tetragonal strontium hafnate, cadmium dopant on a strontium site, on 1 of 8 sublattice sites by r2SCAN+D3(BJ) (remark: doubtful: the cell's symmetry or starting geometry may have kept it from a lower structure) -> substitution energy 5.0 eV
Hf2TiGeO8 (Cmmm), indium dopant on a germanium site, on 1 of 4 sublattice sites by DFT (PBEsol) -> substitution energy 1.7 eV
NbRuCo4 (F-43m), zirconium dopant on a niobium site, on 1 of 4 sublattice sites by PET-OMat-S (machine-learned potential) -> substitution energy -0.6 eV
BNbO4 (F-43m), phosphorus dopant on an oxygen site, on 1 of 16 sublattice sites by SevenNet-0 (machine-learned potential) -> substitution energy 5.0 eV